Formula & Space group & System & Theory & Surface energy [J/m2] \\
\hline
cubic Ni$_{2}$SiO$_{4}$ & Fd$\bar{3}$m, cubic & (100) slab, a half-occupied layer of Ni$_{2}$O$_{4}$ termination above Si, Ni$_{2}$O$_{4}$, Si, Ni$_{2}$O$_{4}$, Si, Ni$_{2}$O$_{4}$ and Si & r²SCAN+U & 1.6 \\
Sr2RhF7 & P21/c & (001) surface, ending in Sr over F, F and F & r²SCAN & 0.6 \\